Calculated properties

Compound  Symmetry  Case  Functional  Remark  Result
interstitial H near the interface of SiO2 on relaxed Si0.25Ge0.75(001)  -  1.8 Å from interface 2 toward the Si<sub>0.25</sub>Ge<sub>0.75</sub> bulk, bonded to 1 Ge and 1 Si when q = +1, to 1 Si when q = -1  HSE06 hybrid DFT  one site in one model; a metastable level; this method missed its lab check  thermodynamic charge-state transition energy (0/-1) measured from the valence band top of amorphous SiO<sub>2</sub> 4.47 eV; E<sub>C</sub> − E<sub>t</sub> (0/-1, a-SiO<sub>2</sub>) 3.00 eV
gaseous Ge(hmds)2  -  name: bis(bis(trimethylsilyl)amido)germanium  ωB97M-V without VV10//ωB97X-D3(BJ)  not checked against measurements  α<sub>iso</sub> (static, electronic) 42.5 Å³
the product complex of the gas-phase ligand exchange AlH(CH3)2 + TiCl4 → AlH(CH3)Cl + Ti(CH3)Cl3  -  singlet  r2SCAN-D4//ωB97X-D3(BJ)  not checked against measurements  relative enthalpy at 298 K (vs. separated reactants) -75.8 kJ/mol
SiH<sub>3</sub>N(CH<sub>3</sub>)<sub>2</sub>* → SiH<sub>2</sub>N(CH<sub>3</sub>)<sub>2</sub>* + H* on the Si-terminated CoSi<sub>2</sub>(111) surface with 0.7 iPr-DAD/nm² preadsorbed  -  1.49 nm² cell, iPr-dad: 1,4-diisopropyl-1,4-diazabutadiene  harmonic transition-state theory on r2SCAN+rVV10//rev-vdW-DF2  the same calculation in rev-vdW-DF2 missed its lab check on clean surfaces' barriers; any barrier to entering the layer is left out; the saddle is mainly another motion than the bond's breaking; may be too fast, as any rise to the separated fragments isn't counted  log10 of the reactive sticking probability at 300 °C, assuming no blocking by the layer -1.4
amorphous In-Zn oxide (In:Zn = 1:2)  -  O atom (bonded to 2 In and 2 Zn; 3.58 Å from the defect) at an O vacancy holding two H (charge +2; as one H on metal and a hydroxyl; the missing O was bonded to 1 In and 3 Zn; nearest metals Zn at 1.9 Å, Zn at 2.0 Å, In at 2.2 Å, Zn at 2.2 Å and Zn at 2.8 Å)  LAK on r2SCAN geometries  such values missed their lab check; a learned potential made the glass  ¹⁷O quadrupolar coupling constant C_Q -2.80 MHz
ordered Hf<sub>0.5</sub>Zr<sub>0.5</sub>O<sub>2</sub>  Pc  scandium-for-hafnium substitution, polar orthorhombic phase, Hf and Zr in alternate (001) planes, charge 0, spin 1/2, about C1 symmetry, nucleus: Sc with 7 O at 2.11 to 2.32 Å, part of the defect, 2.16 Å from the atom with the most spin  HSE06 hybrid DFT  a lower, rearranged state exists  atomic spin population (Voronoi partitioning) -0.011 electrons; integrated s spin density inside the atomic PAW sphere -0.001 electrons; PAW-sphere p spin population of the atom -0.002 electrons; d-projected spin magnetization within the atom's PAW sphere -0.010 electrons
V_O with added H near the a-La<sub>2</sub>O<sub>3</sub>/a-HfO<sub>2</sub> interface  -  d<sub>int</sub> = 0.5 Å (in a-HfO<sub>2</sub>, from interface #1)  HSE06 hybrid DFT  one site in one model; a lower structure may be missing; the passivant doesn't stay bonded at the defect; includes a wider rearrangement of the stack; not checked against measurements  energy to release H to an interstitial site 3.5 Å into amorphous HfO<sub>2</sub>, Fermi level at the VBM of amorphous La<sub>2</sub>O<sub>3</sub> 0.81 eV
Si  Fd-3m  Re substituting for Si at an undissociated 60° dislocation, Burgers vector 1/2⟨110⟩, line along ⟨110⟩, glide plane (111), core structure: glide set, with a 5/7 ring and its core atoms paired along the line, one defect per 15.4 Å of line  HSE06 on r2SCAN geometries  not checked against measurements  most stable charge state at the dislocation core with the Fermi level at mid-gap -1 e; most stable charge state in the bulk with the Fermi level at mid-gap -1 e; ε(0/-1) − E<sub>VBM</sub>,bulk at the core 0.47 eV; charge transition level ε(0/-1) in the bulk, relative to the VBM 0.48 eV
VN  P-6m2  interstitial iron atom  RPBE on r2SCAN geometries  not checked against measurements  dissolution energy of Fe, referenced to bulk Fe 7.26 eV
α-Al<sub>2</sub>O<sub>3</sub>  -  zirconium–carbon defect pair (Zr<sub>Al</sub>–C<sub>O</sub>), most stable geometry for each charge state  HSE06 hybrid DFT  not checked against measurements  formation energy change ΔE<sub>form</sub> at the VBM for defect charge +1 and a -1.5% hydrostatic change in cell volume 368 meV; formation energy change ΔE<sub>form</sub> at the VBM for defect charge +1 and a +1.5% hydrostatic change in cell volume -360 meV; strain-induced shift in formation energy under -2% in-plane biaxial strain on (001), q = +1, E<sub>F</sub> = E<sub>VBM</sub> 990 meV; strain-induced shift in formation energy under +2% in-plane biaxial strain on (001), q = +1, E<sub>F</sub> = E<sub>VBM</sub> -748 meV; ΔE<sub>form</sub> (-1% strain, uniaxial stress ∥ [100], q = +1, E<sub>F</sub> at VBM, most stable orientation) 154 meV; ΔE<sub>form</sub> (+1% strain, uniaxial stress ∥ [100], q = +1, E<sub>F</sub> at VBM, most stable orientation) -156 meV
Si0.5Ge0.5(100)-(2×1), with one H on each dimer atom  -  F atom (bonded to Si of the surface) of reacted SF4 (split into F3S (on Ge) and F (on Si)), coverage 0.82 per nm²  HSE06 ΔSCF on r2SCAN+rVV10 geometries  not checked against measurements; one random arrangement of the alloy; other products may be lower  F 1s core-level shift vs. the mean of the 4 F atoms bonded to S in gas-phase SF<sub>4</sub> -3.78 eV
glassy La<sub>2</sub>Si<sub>2</sub>O<sub>7</sub>  -  reaction Si-O + CH3OH → Si-OCH3 + H-O of one molecule with one Si-O bond, at one 1.63 Å bond picked for a low transition state and for a low product, with the attacked Si bonded to 4 O, and the leaving O to 1 Si and 2 La at angles of 100° and 130° to the bond  PBE0-D3(BJ) on r2SCAN+rVV10 geometries  a learned potential made the glass  computed electronic gap of the cell at k = 0 before the gas molecule enters 6.59 eV; computed zone-center band gap of the supercell with the intact molecule next to the reaction site 6.76 eV; computed HOMO–LUMO gap of the product cell at Γ 6.89 eV
trigonal NbLiO<sub>3</sub>  -  rhodium-for-niobium substitution  r2SCAN with HSE06 band edges  such peaks were too low in GaN  emission peak energy for radiative hole capture in charge state -2 1.94 eV
In-Zn-O in the amorphous phase (In:Zn at. ratio 5:1)  -  O atom (neighbours In at 2.08 Å (which has 4 O), In at 2.20 Å (5 O), In at 2.23 Å (5 O), In at 2.23 Å (6 O); 2.69 Å from the defect) at an O vacancy holding one H (charge +1; as H on metal; the missing O was bonded to 2 In and 2 Zn; nearest metals Zn at 1.9 Å, In at 2.2 Å, In at 2.3 Å, Zn at 2.7 Å and In at 3.8 Å)  r2SCAN meta-GGA  such values missed their lab check; a learned potential made the glass  ¹⁷O quadrupolar coupling constant C_Q 1.75 MHz; electric field gradient asymmetry parameter 0.72
unmodified AlN (10-10) surface  -  ordered monolayer of the carboxylic acid C5H10O2 (R-COOH → RCOO* + H*, R = butyl, H* on a surface anion), 2-molecule cell, 2.59 molecules/nm²  optB88-vdW on rev-vdW-DF2 geometries  not checked against measurements  average reaction energy per adsorbate (uncoated surface and gas as reference, negative = favourable) -5.05 eV
Al<sub>2</sub>Pt  Fm-3m  iridium-for-aluminum substitution, rich limits from the elemental reference phases or the onset of spontaneous vacancy formation, neglecting secondary compound phases  r2SCAN meta-GGA  not checked against measurements  dissolution energy of Ir from bulk Ir (Pt-rich) 0.27 eV; dissolution energy of Ir from bulk Ir (Al-rich) 1.72 eV